## α-cristobalite SiO2(101) with 4.9 single silanols per nm², band of the rock of CH3 bonded to C (mixed with the antisymmetric Hf-O stretch of O bonded to C and Hf; the 4th highest in wavenumber of 5 such; one mode per cell) at the reacting site after the step O-H* + Hf(OiPr)4 → O-Hf(OiPr)3* + iPrOH, 1.6 nm² cell
DFT (PBEsol) results
remark: not checked against measurements; another conformer than in r2SCAN+rVV10; the product may have lower forms; rough, from few k-points
IR band intensity per simulation cell (sum over both field directions parallel to the surface): 19 km/mol